{"formula": "tetragonal CHf5N4", "sg": "I4/mmm", "xc": "r²SCAN", "density of states N(E) averaged over approximately EF ± 0.2 eV [states/eV per atom]": 0.267}
{"formula": "NaCuC2", "sg": "P4/mmm", "case": "(110) surface, 10.5 Å film", "xc": "r2SCAN+rVV10", "remark": "doubtful: it includes the strain energy of another functional's geometry", "γ_surf [J/m²]": 0.31}
{"formula": "tetragonal Ag2Cu2S4Ti", "sg": "I-42m", "case": "Sc_Ti, 1/4 substitution", "xc": "HSE06", "remark": "doubtful: it includes the strain energy of another functional's geometry", "substitution energy E_sub [eV]": 0.85}
{"formula": "trigonal F6HgLiRb", "sg": "P312", "xc": "PBEsol", "density of states N(E) averaged over approximately EF ± 0.2 eV [states/eV per atom]": 1.114}
{"formula": "Sc2PBi", "sg": "P63/mmc", "case": "(11-20) surface, 5.7 Å film", "xc": "HSEsol+SOC", "remark": "doubtful: this k-mesh is coarse for a metal", "VBM depth below vacuum [eV]": 4.21}
{"formula": "monoclinic La3Ni4Si2", "sg": "C2/m", "xc": "SevenNet-0 (machine-learned potential)", "minimum optical phonon frequency ω_min at the Γ point (imaginary modes negative) [cm⁻¹]": 40.00}
{"formula": "cubic Cr2MnV(110) surface", "sg": "F-43m", "case": "6.0 Å thick layer", "xc": "r²SCAN", "remark": "doubtful: the run may have ended in a false, metastable or unconverged electronic or spin state", "average nearest-neighbor distance ⟨dNN⟩ [angstrom]": 2.508, "film thickness (nucleus to nucleus) [angstrom]": 4.728, "shortest interatomic contact [angstrom]": 2.431}
{"formula": "tetragonal AuNbPd14", "sg": "P4/mmm", "case": "neutral Nb_Pd (site 2 of 5), 32-atom simulation cell", "xc": "HSE06", "density of states N(E) averaged over approximately EF ± 0.4 eV [states/eV per atom]": 0.537}
{"formula": "trigonal tellurium", "sg": "P3121", "case": "Sn_Te, 1/27 substitution", "xc": "r²SCAN", "lattice parameter along the a axis [angstrom]": 4.575, "unit-cell parameter c [angstrom]": 5.818, "average distance from the dopant site to its 2 nearest neighbors [angstrom]": 2.963, "relative change in volume per atom [%]": -3.662}
{"formula": "imiterite (Ag2HgS2)", "sg": "P21/c", "case": "(100) surface, 11.6 Å film", "xc": "HSE06", "average nearest-neighbor distance ⟨dNN⟩ [angstrom]": 2.433, "film thickness (nucleus to nucleus) [angstrom]": 9.779, "shortest interatomic contact [angstrom]": 2.350}
{"formula": "orthorhombic Mg4SrZn", "sg": "Pmma", "case": "Cd_Mg (next to 6 Mg, 4 Sr and 2 Zn), 1/16 substitution", "xc": "PBEsol", "substitution energy E_sub [eV]": -0.27}
{"formula": "rhombohedral AuK3Se2", "sg": "R-3c", "case": "neutral Vac_Au, 24-atom simulation cell", "xc": "PBEsol", "net spin magnetic moment per cell [μ_B]": 1}
{"formula": "Pb3SnSe4", "sg": "C2/m", "case": "(010) surface, 4.3 Å film", "xc": "PET-MAD-S 1.6 (machine-learned potential)", "γ_surf [J/m²]": 0.20}
{"formula": "In4Ga2As3Sb3", "sg": "Pm", "case": "neutral Ga-on-Sb antisite (next to 4 In), 24-atom cell", "xc": "r²SCAN", "density of states N(E) averaged over approximately EF ± 0.4 eV [states/eV per atom]": 0.157}
{"formula": "P-AlCTi3", "case": "Pb_Al, 1/8 substitution", "xc": "PBEsol", "substitution energy E_sub [eV]": 0.55}
{"formula": "orthorhombic NpSi", "sg": "Cmcm", "xc": "r²SCAN", "E_f [eV/atom]": -0.27}
{"formula": "Hg3Zn4S7", "sg": "I-4m2", "case": "Cl substituting for S (site 2 of 4), 1 in 14", "xc": "r²SCAN", "substitution energy E_sub [eV]": 0.64}
{"formula": "Hf5TaRu6", "sg": "Immm", "xc": "PBEsol", "B0 [GPa]": 222}
{"formula": "monoclinic BaSn2Zn", "sg": "C2/c", "case": "Cu_Zn, 1/8 substitution", "xc": "AM05", "remark": "doubtful: it includes the strain energy of another functional's geometry", "substitution energy E_sub [eV]": 0.03}
{"formula": "perovskite zinc metagermanate", "sg": "Pnma", "case": "Fe_Zn, 1/8 substitution", "xc": "HISS", "calculated E_gap (HOMO-LUMO) [eV]": 2.927, "net spin magnetic moment per cell [μ_B]": 4, "maximum spin magnetic moment on a single atom [μ_B]": 3.588}
{"formula": "Ti2Ir2SiGe", "sg": "Pmn21", "xc": "r²SCAN", "average nearest-neighbor distance around Ge (CN = 9) [angstrom]": 2.608}
{"formula": "orthorhombic Pb5S4Te(100) surface", "sg": "Immm", "case": "8.5 Å thick layer", "xc": "vdW-DF3-opt1", "VBM depth below vacuum [eV]": 4.37}
{"formula": "Zr3Ti3Sn2Pb", "sg": "P-62m", "xc": "HSE06", "atomic volume [Å³ per atom]": 20.8}
{"formula": "Sc2Zr2BiAs", "sg": "I4mm", "case": "neutral Zr-on-Sc antisite (9-fold site), 30-atom cell", "xc": "HSE06", "density of states N(E) averaged over approximately EF ± 0.4 eV [states/eV per atom]": 0.675}